Q: What does LDA give for Cu_Rh in tetragonal ZnRh₂Ta (space group #139) (1 out of 16) (remark: doubtful: it includes the strain energy of another functional's geometry)?
A: The energy of substitution is 1.58 eV.

Task: estimate the SOGGA result for Se_S in chalcopyrite CuBS₂ (1 out of 16) (remark: doubtful: it includes the strain energy of another functional's geometry).
Answer: energy of substitution 0.69 eV

Q: What does MACE-MPA-0 (machine-learned potential) give for Cu substituting for Fe in FeIn2Se4 (space group I-4) (1 in 5)?
A: The energy of substitution is -0.41 eV.

Task: estimate the HSE06 result for Au_In in chalcopyrite InAgS₂ (1 out of 8) (remark: doubtful: it includes the strain energy of another functional's geometry).
Answer: energy of substitution 3.84 eV

Q: What does HSE06 give for C_O (site 1 of 2) in tetragonal VTa₂O₆ (space group #136) (1 out of 24) (remark: not the ground state; doubtful: it includes the strain energy of another functional's geometry)?
A: The energy of substitution is 6.49 eV.

Q: What does PBEsol give for Ni substituting for Li (site 2 of 2) in Cs2Li3GaO4 (space group Ibam) (1 in 12)?
A: The energy of substitution is 3.71 eV.

Task: estimate the vdW-DF result for Sb_Ti in ZrGa2-type Al₂Ti (1 out of 12) (remark: doubtful: it includes the strain energy of another functional's geometry).
Answer: energy of substitution 3.00 eV

Q: What does HSE06 give for Na_Ag in tetragonal AgTi₂ (space group #139) (1 out of 9)?
A: The energy of substitution is 1.66 eV.